First-principles data

gaseous IrH(PF3)3⁺, doublet, cation of: hydridotris(trifluorophosphine)iridium by ωB97X-D3(BJ) → Hirshfeld spin population on each trifluorophosphine ligand 0.01